According to r2SCAN+U, CeGaSn$_2$Cl$_8$ [P$\bar{1}$, #2] has a mean Bader effective charge Q$_B$ of Ce of 2.11 e, a mean Bader effective charge Q$_B$ of Ga of 0.79 e, a mean Bader effective charge Q$_B$ of Sn of 1.36 e and a mean Bader effective charge Q$_B$ of Cl of -0.70 e. At the r²SCAN level, CaAg$_3$Ge$_2$ [Immm, #71] shows a volume per atom of 19.9 Å³/atom.